Simulation summary

Task: estimate the DFT (r2SCAN) result for Co9Y2Li3O18 (No. 12).
Answer: crystal density 5.40 g/cm^3, decomposition energy (negative if stable) 44 meV atom⁻¹ and cohesive energy 5.18 eV/atom

Task: estimate the DFT (r2SCAN) result for Li4CaN2 (I41/amd).
Answer: crystal density 1.78 g/cm^3, decomposition energy (negative if stable) 0 meV atom⁻¹ and cohesive energy 3.15 eV/atom

Task: estimate the DFT (r2SCAN) result for SnZr2B2 (No. 65).
Answer: crystal density 6.82 g/cm^3, cohesive energy 6.10 eV/atom and N(E_F) 0.329 per eV per atom

Task: estimate the DFT-PBEsol result for In2IrCo (No. 225).
Answer: crystal density 12.63 g/cm^3 and N(E_F) 0.32 per eV per atom

Q: What does rev-vdW-DF2 give for SnPbI4 (No. 11)?
A: The crystal density is 5.44 g/cm^3 and the decomposition energy (negative if stable) is 39 meV atom⁻¹.

Q: What does DFT (r2SCAN) give for LaLiC (No. 131)?
A: The crystal density is 4.55 g/cm^3, the decomposition energy (negative if stable) is 202 meV atom⁻¹, the cohesive energy is 4.36 eV/atom and the N(E_F) is 0.13 per eV per atom.

Q: What does DFT (r2SCAN) give for PdBa2H6 (No. 69)?
A: The crystal density is 4.66 g/cm^3, the decomposition energy (negative if stable) is 46 meV atom⁻¹ and the cohesive energy is 2.99 eV/atom.

Q: What does r2SCAN+D4 give for Mo2B2TeSe5 (No. 156)?
A: The crystal density is 6.14 g/cm^3.

Q: What does DFT (r2SCAN) give for K2Ba13S14 (I4/m)?
A: The crystal density is 3.85 g/cm^3, the decomposition energy (negative if stable) is 50 meV atom⁻¹ and the cohesive energy is 4.65 eV/atom.

Q: What does r2SCAN+rVV10 give for Be2LiF5 (No. 5)?
A: The crystal density is 2.23 g/cm^3 and the cohesive energy is 5.10 eV/atom.

Q: What does DFT (r2SCAN) give for Nd2TiO2S3 (C2/m)?
A: The crystal density is 4.87 g/cm^3.

Task: estimate the rev-vdW-DF2 result for Ga3Pt2 (No. 164).
Answer: crystal density 11.87 g/cm^3 and N(E_F) 0.218 per eV per atom

Q: What does DFT (r2SCAN) give for SrBe3P3 (P42mc)?
A: The crystal density is 2.99 g/cm^3, the decomposition energy (negative if stable) is 81 meV atom⁻¹ and the N(E_F) is 0.07 per eV per atom.

Task: estimate the DFT (r2SCAN) result for Ni4Be3Ge (P4/mmm).
Answer: crystal density 7.22 g/cm^3, decomposition energy (negative if stable) 101 meV atom⁻¹, cohesive energy 4.55 eV/atom and N(E_F) 0.46 per eV per atom

Q: What does r2SCAN+rVV10 give for TlCaCl3 (Pnma)?
A: The crystal density is 4.10 g/cm^3, the decomposition energy (negative if stable) is 8 meV atom⁻¹ and the cohesive energy is 3.88 eV/atom.
When TlCaCl3 (phase not stated) is measured, the density is 3.77 g/cm³.

Task: estimate the r2SCAN+rVV10 result for Ba5H2O2I4 (Cmcm).
Answer: crystal density 5.11 g/cm^3, decomposition energy (negative if stable) -22 meV atom⁻¹ and cohesive energy 4.21 eV/atom

Task: estimate the DFT (r2SCAN) result for RhMg2Sb (No. 225).
Answer: crystal density 6.21 g/cm^3, decomposition energy (negative if stable) 342 meV atom⁻¹, cohesive energy 3.08 eV/atom and N(E_F) 0.36 per eV per atom

Q: What does r2SCAN+D4 give for HgCuSBr (No. 26)?
A: The crystal density is 6.62 g/cm^3 and the decomposition energy (negative if stable) is 25 meV atom⁻¹.
When HgCuSBr (orthorhombic) is measured, the density is 6.58 g/cm³ (295 K, calculated from X-ray cell).

Q: What does r2SCAN+rVV10 give for Sb2SiO5 (No. 15)?
A: The crystal density is 5.33 g/cm^3, the decomposition energy (negative if stable) is 27 meV atom⁻¹ and the cohesive energy is 5.11 eV/atom.

Q: What does DFT (r2SCAN) give for AcPtH2 (R-3m)?
A: The crystal density is 10.22 g/cm^3, the cohesive energy is 4.28 eV/atom and the N(E_F) is 0.332 per eV per atom.

Task: estimate the r2SCAN+rVV10 result for delafossite CuBO2.
Answer: crystal density 5.92 g/cm^3, decomposition energy (negative if stable) 684 meV atom⁻¹ and cohesive energy 5.21 eV/atom

Q: What does DFT-PBEsol give for Pd10Pt12Cu5 (F-43m)?
A: The crystal density is 16.07 g/cm^3 and the N(E_F) is 1.47 per eV per atom.

Task: estimate the DFT (r2SCAN) result for Nb2ZnC (P63/mmc).
Answer: crystal density 7.52 g/cm^3, decomposition energy (negative if stable) 81 meV atom⁻¹, cohesive energy 5.92 eV/atom and N(E_F) 0.30 per eV per atom

Q: What does DFT (r2SCAN) give for CaNb2B6 (P6/mmm)?
A: The crystal density is 5.35 g/cm^3, the decomposition energy (negative if stable) is -8 meV atom⁻¹, the cohesive energy is 6.45 eV/atom and the N(E_F) is 0.30 per eV per atom.

Q: What does r2SCAN+rVV10 give for Na2HgSnTe4 (I-4)?
A: The crystal density is 4.88 g/cm^3, the decomposition energy (negative if stable) is 44 meV atom⁻¹ and the cohesive energy is 2.57 eV/atom.

Task: estimate the DFT (r2SCAN) result for Re2Be2N3 (No. 164).
Answer: crystal density 11.17 g/cm^3, cohesive energy 6.01 eV/atom and N(E_F) 0.09 per eV per atom

Q: What does DFT-PBEsol give for Au2Pd4YCa (No. 139)?
A: The crystal density is 11.49 g/cm^3 and the N(E_F) is 0.18 per eV per atom.

Q: What does DFT-PBE give for ThMn2Al3 (P6/mmm)?
A: The crystal density is 6.62 g/cm^3, the decomposition energy (negative if stable) is 37 meV atom⁻¹, the cohesive energy is 4.36 eV/atom and the N(E_F) is 0.78 per eV per atom.

Q: What does r2SCAN+rVV10 give for SnGaSr (No. 194)?
A: The crystal density is 5.47 g/cm^3, the decomposition energy (negative if stable) is -20 meV atom⁻¹, the cohesive energy is 3.47 eV/atom and the N(E_F) is 0.17 per eV per atom.

Q: What does DFT (r2SCAN) give for BCN (No. 38)?
A: The crystal density is 2.20 g/cm^3, the decomposition energy (negative if stable) is 108 meV atom⁻¹ and the cohesive energy is 7.01 eV/atom.
As measured, BCN (hexagonal) has a density of 2.221 g/cm³ (powder, X-ray density, sample 3 of 3, X-ray diffraction).

Q: What does DFT (r2SCAN) give for Pd2Ca5 (No. 15)?
A: The crystal density is 3.26 g/cm^3, the decomposition energy (negative if stable) is -5 meV atom⁻¹, the cohesive energy is 3.14 eV/atom and the N(E_F) is 0.57 per eV per atom.

Q: What does DFT (r2SCAN) give for CaTc2Si2 (I4/mmm)?
A: The crystal density is 5.58 g/cm^3, the decomposition energy (negative if stable) is 26 meV atom⁻¹, the cohesive energy is 5.28 eV/atom and the N(E_F) is 0.50 per eV per atom.